First-principles data

When MgAg$_2$TeSe$_4$ (Imma) (ε$_{biax}$ = +1% in the (010) plane, all other strains zero) is calculated with GGA-PBEsol (remark: doubtful: the k-mesh, or the interpolation on it, may be too coarse), the average DOS within approximately ±0.4 eV of the Fermi level is 0.349 states/eV per atom.
When Sc$_3$RhNi$_2$Ge$_3$ (Amm2) (+4.5% [001]/[010] shear strain) is calculated with PET-OMAD-S (machine-learned potential), the strain-induced change in total energy is 7.099 meV/atom and the shear stress is 3.269 GPa.
When C2H6Zn (P21/c) (at 8 GPa) is calculated with r2SCAN+D4, the reciprocal of the direction-averaged inverse hole effective mass is 1.377 m0.
When Sc$_4$PtNi$_2$Ga (R$\bar{3}$m) is calculated with HSEsol, the second-order elastic constant C$_{33}$ is 193.7 GPa, the second-order elastic constant C$_{44}$ is 44.52 GPa, the Poisson's ratio (Voigt–Reuss–Hill average) is 0.322, the longitudinal wave speed c$_L$ in a polycrystal is 5.143 km s⁻¹, the transverse acoustic velocity v$_T$ in polycrystalline form is 2.635 km s⁻¹ and the θ$_D$ from elastic constants is 344.6 K.